Crystal & Symmetry & Theory & Result \\
\hline
Ba5 O28 Ru8 & #12 & HSE06 & calculated min. direct gap 2.02 eV \\
Li2SrBiI & R-3m & HSE06+D3 & calculated min. direct gap 2.39 eV; crystal density 5.12 g cm⁻³ \\
Y₂ZrO₅ (yttrium zirconium oxide) & #62 & HSE06 & calculated min. direct gap 4.70 eV \\
Ba5Sb3 & P63/mcm & HSE06 & calculated min. direct gap 0.54 eV \\
Ca1 Na2 O4 Si1 & #198 & HSE06 & calculated min. direct gap 5.14 eV \\
Al4 Cs2 I1 Sb3 Te2 & #115 & HSE06 & calculated min. direct gap 1.69 eV \\
LaY₂Al₃O₉ (lanthanum yttrium aluminum oxide) & #62 & HSE06 & calculated min. direct gap 6.62 eV \\
Y₂HfS₅ (yttrium hafnium sulfide) & #55 & HSE06 & calculated min. direct gap 1.17 eV; calculated band gap in the presence of spin-orbit coupling 1.16 eV \\
BaBeO₂ (barium beryllium oxide) & #167 & HSE06 & calculated min. direct gap 5.23 eV; calculated band gap in the presence of spin-orbit coupling 5.22 eV \\
Rb₂Os₂O₉ (rubidium osmium oxide) & #2 & HSE06 & calculated min. direct gap 2.73 eV \\
CsBeSi3P5 & C2/c & HSE06 & calculated min. direct gap 1.59 eV \\
Ge12 K1 Na3 P12 & #83 & r2SCAN+rVV10 & calculated min. direct gap 1.17 eV \\
pyrochlore Y₂Ti₂O₇ & - & HSE06 & calculated min. direct gap 4.51 eV \\
Tl₂HfO₃ (thallium hafnium oxide) & #62 & r2SCAN+rVV10 & calculated min. direct gap 2.33 eV \\
LuPuO4 & Fddd & HSE06 & calculated min. direct gap 2.28 eV \\
La1 Mg2 N4 P1 & #121 & HSE06 & calculated min. direct gap 3.91 eV; calculated band gap in the presence of spin-orbit coupling 3.77 eV; crystal density 4.69 g cm⁻³; energy above the convex hull of competing phases 21 meV/atom \\
Ba2 Cu1 F1 Mg1 O2 Se1 & #129 & HSE06+D3 & calculated min. direct gap 2.73 eV; calculated band gap in the presence of spin-orbit coupling 2.63 eV; crystal density 6.11 g cm⁻³; energy above the convex hull of competing phases 36 meV/atom \\
B1 F1 S1 & #158 & HSE06 & calculated min. direct gap 5.48 eV \\
MnTiO₄ (manganese titanium oxide) & #14 & HSE06 & calculated min. direct gap 2.46 eV; crystal density 4.76 g cm⁻³; energy above the convex hull of competing phases 31 meV/atom \\
As7 Cs6 Rb1 S15 Si1 & #1 & r²SCAN & calculated min. direct gap 2.29 eV \\
AgPbZn2(AsO4)3 & C2/c & HSE06 & calculated min. direct gap 1.25 eV; calculated band gap in the presence of spin-orbit coupling 1.15 eV \\
AuTaN₂ (gold tantalum nitride) & #132 & HSE06 & calculated min. direct gap 0.78 eV; calculated band gap in the presence of spin-orbit coupling 0.64 eV \\
Cs₂ZnHfS₄ (cesium zinc hafnium sulfide) & #15 & r2SCAN+rVV10 & calculated min. direct gap 2.64 eV \\
YI (yttrium iodide) & #129 & r2SCAN+rVV10 & calculated min. direct gap 0.45 eV \\